Simulation summary

[DFT (PBE)] cubic Ru2Ta (space group Fd-3m, cubic): volume = 15.6 Å^3/atom